DFT results

| Compound | System | Theory | Remark | ΔH(298 K) of reaction [eV] |
|---|---|---|---|---|
| the reaction Ru(dmbd)(CO)3(g) + 15/2 O2(g) → Ru(s) + 9 CO2(g) + 5 H2(g) | dmbd: 2,3-dimethylbutadiene | CCSD(T) with measured sublimation enthalpies | - | -31.90 |
| MoO2Br2(g) + 3 HCOOH(g) → Mo(s) + 3 CO2(g) + 2 HBr(g) + 2 H2O(g) | - | ωB97M(2) with measured sublimation enthalpies | the same calculation in ωB97M-V missed its lab check | -0.45 |
| the reaction Ir(EtCp)(cod)(g) + 81/2 H2O2(g) → Ir(s) + 15 CO2(g) + 51 H2O(g) | cod: 1,5-cyclooctadiene | ωB97M-V with measured sublimation enthalpies | this method missed its lab check | -131.67 |
| reaction TaF5(g) + 5 AlCl3(g) + 5/2 H2(g) → Ta(s) + 5 AlCl2F(g) + 5 HCl(g) | - | ωB97M(2) with measured sublimation enthalpies | the same calculation in ωB97M-V missed its lab check | 4.03 |
| the reaction RhH(CO)4(g) + 9/2 O3(g) → Rh(s) + 4 CO2(g) + 9/2 O2(g) + 1/2 H2O(g) | - | CCSD(T) with measured sublimation enthalpies | - | -18.53 |
| reaction 7/6 Al(CH3)3(g) + TiI4(g) → TiAl(s) + 1/6 AlI3(g) + 7/2 CH3I(g) | - | ωB97M(2) with measured sublimation enthalpies and rev-vdW-DF2's formation energy of the solid | the same calculation in ωB97M-V missed its lab check | 3.24 |
| reaction MoCl5(g) + 13/4 SiH4(g) → MoSi2(s) + 5/4 SiCl4(g) + 13/2 H2(g) | - | CCSD(T) with measured sublimation enthalpies and rev-vdW-DF2's formation energy of the solid | - | -6.93 |